| formula | space group | case | method | remark | result |
|---|---|---|---|---|---|
| monoclinic HfO2 (-111) surface after fluorination (18.3 × 10¹⁴ F atoms/cm²) | - | surface O atom (bonded to 3 Hf; 3.3 Å below the adsorbate-free surface's top heavy atom; one of 2 alike) beside intact adsorbed Zr(NMe2)4, coverage 0.76 per nm² | HSE06 ΔSCF on r2SCAN+rVV10 geometries | its lab check passed, but had no case like this; the surface is metastable, as it has a lower form; a bond of the surface opens | O 1s core-level binding energy (CLBE, from the surface's pre-adsorption vacuum level, aligned to one measured peak) 537.61 eV; O 1s BE shift from the substrate signal -0.34 eV |
| interstitial H in amorphous In-Ge-O with an In/Ge atomic ratio of 5/1 | - | charge -1, as a hydroxyl whose O is bonded to In at 2.20 Å, In at 2.35 Å, In at 2.40 Å, with the next O 1.83 Å from H | r2SCAN | a learned potential made the glass; this method's wavenumbers just missed their lab check | harmonic O–H stretch wavenumber 3438 cm⁻¹; bond length d(O-H) 0.977 Å; Bader charge on H 0.59 e |
| reactant complex of the gas-phase protolysis CuI + CH3CH(CH3)OH → Cu(CH3CH(CH3)O) + HI | - | singlet | ωB97X-D3(BJ) | - | distance between the H and I atoms that become bonded in the reaction 4.82 Å; Mayer bond order (MBO) of the H–I bond created during the reaction 0.00 |
| vacuum-separated Hf0.5Zr0.5O2 (011) slab containing 8 cation planes and constructed from the non-centrosymmetric orthorhombic structure (space group Pca2_1) | - | polar axis c, Hf and Zr in alternate planes, with 2 × (F⁻ added on the positive face and O replaced by F on the negative face) per 37 Å² cell | r2SCAN+rVV10 | not checked against measurements; it may have no barrier to the lower form; only metastable | effective coordination number (ECoN) of cation layer 1 from the positive polar face 5.5; effective coordination number (ECoN) of cation layer 2 from the positive polar face 6.7; effective coordination number (ECoN) of cation layer 3 from the positive polar face 6.6; effective coordination number (ECoN) of cation layer 4 from the positive polar face 6.9; effective coordination number (ECoN) of cation layer 5 from the positive polar face 7.0; effective coordination number (ECoN) of cation layer 6 from the positive polar face 6.7 |
| the reaction NH3* → NH2* + H* on Mo(321) precovered with 3.0 (CH3)3CN per nm² | - | 1.67 nm² cell | rev-vdW-DF2 | this method missed its lab check on clean surfaces' barriers; the layer has a lower arrangement that the search missed; counts from the reactant's rearranged layer; the top may be too high, as its layer is in a higher form than the reactant's; the search may have missed a lower arrangement of the layer | ETS − E(separately adsorbed products) 2.10 eV |
| α-cristobalite SiO2(101) with 4.9 single silanols per nm² | - | band of the bend of CH bonded to two C and Hf (mixed with the C-C stretch of CH bonded to two C and Hf; the 4th highest in wavenumber of 6 such; 2 modes per cell) at the reacting site before the step O-Hf(C5H5)(NMe2)(OH)* + H2O → O-Hf(C5H5)(OH)2* + HNMe2 (earlier: HfCp(NMe2)3 binds at O-H and loses NMe2 as HNMe2, then H2O replaces the grafted group's NMe2 with OH, releasing HNMe2), 1.6 nm² cell | PBEsol | not checked against measurements; rough, from few k-points | IR intensity per cell summed over both in-plane directions 21 km/mol |
| polar o-phase (Pca21) Hf0.5Zr0.5O2 (111) layer between two grounded Ir (111) contacts | - | 6 cation planes thick, ordered alloy, fcc Ir strained to fit the film, abrupt single-domain model, polarization counted from cubic fluorite, with 1/2 F added for each outermost cation at its top interface | RPBE on r2SCAN+rVV10 geometries | not checked against measurements | difference in average electron barrier height of the two interfaces (polarization up minus down) 0.00 eV; energy difference between the two polarisation directions (upward minus downward) -0.17 J/m2 |
| the reaction Al(N(CH3)2)2(CH3)* → Al(N(CH3)2)(CH3)* + N(CH3)2* on Al-terminated D023-ZrAl3(110) | - | - | r2SCAN+rVV10//rev-vdW-DF2 | the same calculation in rev-vdW-DF2 missed its lab check | activation barrier relative to the adsorbed reactant 0.64 eV; apparent activation energy relative to the gas-phase reactant -2.38 eV |
| amorphous Ga-Zn oxide (Ga:Zn = 1:1) | - | O atom (bonded to 2 Ga and 1 Zn; 2.78 Å from the defect) at an O vacancy holding one H (charge -1; as H on metal; the missing O was bonded to 2 Ga and 1 Zn; nearest metals Ga at 1.4 Å, Ga at 2.0 Å, Zn at 2.0 Å, Ga at 3.3 Å and Ga at 3.5 Å) | HSE06 on r2SCAN geometries | such values missed their lab check; a learned potential made the glass; metals trap two of the electrons; includes a lasting rearrangement of the glass | electric quadrupole coupling constant C_Q of the O-17 nucleus 5.67 MHz |
| wurtzite AlN | P63mc | Ge on Al's site next to a vacancy of Al, charge 0, spin 1, about C1 symmetry, nucleus: N with 3 Al at 1.87 to 1.88 Å, with the most spin | r2SCAN on HSE06 geometries | in a test radical the isotropic part was over 25% off the all-electron value | a_iso(¹⁴N) 25.3 MHz; nitrogen-14 anisotropic hyperfine parameter (A∥ − a)/2 17.6 MHz |
| lone Co adatom on the Ga-alloyed Cu(100) surface, with Ga in 25% of top-layer sites | - | - | transition-state theory on PBEsol with r2SCAN+rVV10's prefactor | not checked against measurements; the added element's arrangement is assumed; the prefactor is assumed, and may be tenfold off | atomic exchange rate per path, adatom with surface atom, at 25 °C 61000 s⁻¹; atomic exchange rate per path, adatom with surface atom, at 100 °C 2.2e+06 s⁻¹; atomic exchange rate per path, adatom with surface atom, at 250 °C 1.4e+08 s⁻¹; atomic exchange rate per path, adatom with surface atom, at 400 °C 1.3e+09 s⁻¹ |
| CH3O_ads → HCHO_ads + H_ads on aluminum-terminated NiAl(100) | - | - | r2SCAN+rVV10//rev-vdW-DF2 | the same calculation in rev-vdW-DF2 missed its lab check | activation barrier relative to the adsorbed reactant 1.43 eV |
| second transition state in the aqueous cleavage of the Si-N bond of Si(OH)3-NHSi(OH)3 (a cluster model of silicon nitride) by F⁻ with NH4⁺ | - | 3 further explicit waters, etchant at 1 mol/L, its parts already together, associative path; at this point: H transfer | B3LYP-D4/C-PCM | - | length of the Si–N bond to the leaving group 1.890 Å; modulus of the imaginary frequency ωi 1110 cm⁻¹ |
| interstitial H in amorphous Sn-Zn-O with an Sn/Zn atomic ratio of 1/2 | - | mean over sites | HSE06 (relaxed in HSE06) + transition-state theory with r2SCAN prefactors | a learned potential made the glass; not checked against measurements; leaves out hops that are too fast for the theory, which lowers the mean | common logarithm of the proton jump frequency in s⁻¹ from one O to another over the lowest barrier, charge state +1, at 100 °C 5.6; common logarithm of the proton jump frequency in s⁻¹ from one O to another over the lowest barrier, charge state +1, at 250 °C 7.8; common logarithm of the proton jump frequency in s⁻¹ from one O to another over the lowest barrier, charge state +1, at 400 °C 8.9 |
| zinc-blende indium monophosphide | - | silicon–oxygen defect pair (Si_In–O_P), charge +1, spin 1/2, about Cs symmetry, nucleus: In with 1 O at 2.27 Å and 3 P at 2.55 to 2.65 Å, 4.02 Å from the atom with the most spin | PBEsol on HSE06 geometries | this charge is never the stable one | N↑ − N↓ in the atom's Voronoi cell 0.047 electrons |
| Al3As4In | P-43m, no. 215 | erbium-for-aluminum substitution, an ordered alloy | r2SCAN | - | Q_Bader(Er), q = 0 1.73 e |
| Au_Ti in a-TiB2 | - | mean over sites | PBEsol on r2SCAN geometries | not checked against measurements; a learned potential made the glass | formation energy of the substitutional atom, bulk Au and Ti references 3.05 eV |
| TaN | P-62m | K migration by the vacancy mechanism, on Ta's site, paired with a vacancy of Ta | r2SCAN | - | Bader charge on K in the most stable configuration 0.69 e; K magnetic moment in the lowest-energy configuration 0 Bohr magnetons; relaxation volume in the lowest-energy state 1.1 Å^3; shortest K-N distance in the lowest-energy state 2.58 Å; shortest K-Ta distance in the lowest-energy state 3.08 Å |
| Co(CO)3(NO)* dissociation to Co(CO)2(NO)* and CO* on the Si-terminated CoSi2(111) surface at a precoverage of 5.4 I nm⁻² | - | 1.12 nm² cell | rev-vdW-DF2 | DFT didn't follow the whole path | dTS(Co-C), breaking bond 2.06 Å; magnitude of the TS imaginary frequency with the slab atoms held fixed 78 cm⁻¹; transition-state net Bader charge of the adsorbate -1.95 e; E_ZPE(TS) − E_ZPE(IS) -0.07 eV |
| the reaction SiH2Cl2* → SiH2Cl* + Cl* on Ru/Si-terminated CsCl-type RuSi(110) precovered with 12.3 O per nm² | - | 0.97 nm² cell | harmonic transition-state theory on r2SCAN+rVV10//rev-vdW-DF2 | the same calculation in rev-vdW-DF2 missed its lab check on clean surfaces' barriers; the layer has a lower arrangement that the search missed; the surface itself rearranges; the layer rearranges into a higher form than its reference, and a lower one may exist; the search may have missed a lower arrangement of the layer; may include a further rebuilding of the surface; only an estimate, as no saddle converged | decadic logarithm of the reactive sticking coefficient at 300 °C in the absence of blocking by the layer -16.7 |
| Si(100)-(2×1), with one OH and one H on each dimer, and every OH on the same side of the row | - | Br atom (bonded to Ti; one of 4 alike) of intact adsorbed TiBr4, coverage 0.85 per nm² | r2SCAN ΔSCF on r2SCAN+rVV10 geometries | not checked against measurements; the surface is metastable, as it has a lower form; less sure, as electrons probably drifted into a level that the hole pulls down | Br 3d5/2 binding energy shift relative to Br bonded to Ti in gas-phase TiBr4 -2.27 eV; final-state component ΔE_final of the Br 3d5/2 shift from Br bonded to Ti in TiBr4 gas -1.33 eV |
| Si0.5Ge0.5(100), with OH on each dimer's Si and H on its Ge, on alternate sides of the row | - | Xe atom (no bond to the surface) of reacted XeF2 (split into Xe (with no bond to the surface), F (on Ge) and F (on Si)), coverage 0.82 per nm² | r2SCAN on r2SCAN+rVV10 geometries | one random arrangement of the alloy; other products may be lower | Xe Bader charge (ground state) 0.02 e; final-state Bader charge of Xe, including the core-hole charge 0.97 e; adsorbate's uptake of Bader electrons in response to core ionisation (overstates the charge transfer) 0.06 |
| a free-standing (010) film of 6 cation layers cut from polar orthorhombic (Pca21) HfO2 | - | polar axis c, 2×1 cell, bare, doped with 1 Al for Hf and 1 interstitial H per 53 Å² cell, dopants in the second cation layer at the face with the higher vacuum level before doping | one-shot HSE06 on r2SCAN+rVV10 orbitals and geometries | not checked against measurements; the k-mesh can miss a band edge | vacuum level minus VBM at the face whose vacuum level was higher before doping 8.54 eV; IE on the side of the slab with the lower vacuum level before doping 8.86 eV; EA of the face with the higher vacuum level before doping 3.23 eV; χ, face with the lower vacuum level pre-doping 3.55 eV; theoretical energy gap (counting any surface states) 5.31 eV |
| 3C-gallium monophosphide | - | vacancy–nitrogen defect pair (V_Ga–N_P), in its lowest form at each charge | HSE06 | it may have changed its form; not checked against measurements | ε(-1/-2) − E_VBM at -2% (001) biaxial strain, lowest-energy orientation 0.622 eV |